First-principles data

Compound & Symmetry & Case & Method & Result \\
\hline
Cs$_4$Pm$_3$S$_8$Y & R$\bar{3}$m, rhombohedral & - & r2SCAN+rVV10 & electron effective mass m$_n$* (density of states) 1.2 mₑ; 300 K effective density of conduction-band states N$_C$ 3.3e+19 cm⁻³; ΔE to next CB 0.00 eV; effective mass of a hole (m*$_h$) 0.99 mₑ; density of states effective mass of holes 1.9 mₑ; valence-band effective DOS at 300 K 6.8e+19 cm⁻³ \\
Li2LaYTe4 & P2/m & - & r2SCAN+rVV10 & theoretical E$_g$ (direct) 1.31 eV; theoretical electronic band gap E$_g$ with SOC included 1.08 eV \\
Ta2MnPd8 & C2/m & - & DFT-r2SCAN & average volume per atom 15.4 Å^3/atom \\
AlBr$_6$Na$_3$ & Cmc2$_1$, orthorhombic & - & r2SCAN+rVV10 & energy above the ground-state hull 74 meV/atom; cohesive energy 3.13 eV per atom; density ρ 3.17 g/cm^3 \\
Ba$_3$Fe$_2$O$_5$Te & P4/mmm, tetragonal & - & DFT-r2SCAN & 5p orbital population per Ba atom (occupied states) 5.9; barium 5p band centre (filled states only, valence band top at zero) -12.44 eV; 3d orbital population per Fe atom (occupied states) 5.9; iron 3d band centre (filled states only, valence band top at zero) -5.21 eV; 2p orbital population per O atom (occupied states) 5.2; oxygen 2p band centre (filled states only, valence band top at zero) -3.74 eV \\
MoNi$_2$Rh & Pnma, orthorhombic & - & DFT-r2SCAN & DOS at the Fermi level 0.68 per eV per atom \\
Bi$_3$SnTi$_{12}$ & Pmmm, orthorhombic & Mössbauer hyperfine parameters of 119Sn & DFT-r2SCAN & tin isomer shift referenced to SnO$_2$ or CaSnO$_3$ 1.46 mm/s; quadrupole splitting (QS) at the Sn site 0.10 mm/s; principal component of the electric field gradient at the tin site -1.18 ×10²¹ V/m²; electric field gradient asymmetry η at the tin nucleus 0.17 \\
Ag$_2$AuF$_6$ & C2/c, monoclinic & - & DFT-r2SCAN & mean Ag Bader volume 17.1 Å^3; mean Au Bader volume 21.1 Å^3; mean F Bader volume 14.0 Å^3 \\
La$_5$Pd$_5$Pt$_2$ & C2/m, monoclinic & - & DFT-r2SCAN & absorptive part of the interband relative permittivity at 3 eV 14; absorptive part of the interband relative permittivity at 5 eV 8.0 \\
AgCN$_4$H$_4$ & P$\bar{1}$, triclinic & - & DFT-HSE06 & theoretical band gap 4.09 eV \\
B$_6$CoO$_{12}$Ra$_2$ & R$\bar{3}$, rhombohedral & - & r2SCAN+U & valence band edge splitting ΔE$_v$ between spin channels 0.37 eV; CBM offset between the two spin channels 0.70 eV \\
AgAsS$_4$Sn & Imma, orthorhombic & - & DFT-r2SCAN & conduction-band effective mass 0.35 mₑ \\
AgGa$_3$Hf$_2$ & Cm, monoclinic & - & DFT-r2SCAN & mean Hf Bader volume 15.8 Å^3; mean Ag Bader volume 19.7 Å^3; mean Ga Bader volume 17.8 Å^3 \\
MgNi2O4 & I41/a & - & r2SCAN+U & shear modulus 65.3 GPa; elastic modulus 174 GPa; Poisson's ratio σ 0.34; density ρ 4.92 g/cm^3; incompressibility K 177 GPa; universal anisotropy index (5G_V/G$_R$ + K$_V$/K$_R$ − 6) 1.3 \\
C$_3$H$_3$O$_3$F$_4$ & C2/c, monoclinic & - & r2SCAN+rVV10 & average net Bader charge per C atom 1.45 e; average net Bader charge per H atom 0.65 e; average net Bader charge per O atom -1.23 e; average net Bader charge per F atom -0.66 e \\
InO$_8$TaTe$_2$ & Pca2$_1$, orthorhombic & - & DFT-HSE06 & theoretical band gap 3.89 eV \\
Pd12CuBi3 & P4/mmm & - & DFT-r2SCAN & 4d orbital population per Pd atom (occupied states) 9.4; occupied Pd 4d band center relative to the Fermi level -2.65 eV; 3d orbital population per Cu atom (occupied states) 9.8; occupied Cu 3d band center relative to the Fermi level -1.83 eV; 6s orbital population per Bi atom (occupied states) 1.7; occupied Bi 6s band center relative to the Fermi level -11.30 eV \\
FeCoSi2 & Cm & - & DFT-r2SCAN & maximum ρλ over the transport axes 40.9 ×10⁻¹⁶ Ω m² \\
InRh$_5$Ti$_4$ & P4/mmm, tetragonal & - & DFT-r2SCAN & formation enthalpy -0.77 eV per atom \\
Bi$_2$RuZr$_6$ & P$\bar{6}$2m, hexagonal & - & DFT-r2SCAN & absorptive part of the interband relative permittivity at 3 eV 15; absorptive part of the interband relative permittivity at 5 eV 11 \\
Tl3Ce2NpS6 & C2/m & - & r2SCAN+rVV10 & energy separation to the next valence band of the same spin 0.00 eV; separation of the valence-band edges of the two spin channels 1.23 eV \\
CaO$_6$RuTi & P$\bar{3}$, trigonal & - & DFT-r2SCAN & net magnetic moment μ 0.22 μB/atom \\
Al$_2$MgRh$_4$Sc & P4/mmm, tetragonal & - & DFT-r2SCAN & absorptive part of the interband relative permittivity at 3 eV 13; absorptive part of the interband relative permittivity at 5 eV 9.7 \\
iodine(III) chloride & P$\bar{1}$, triclinic & - & r2SCAN+rVV10 & conduction-band effective mass 0.68 mₑ \\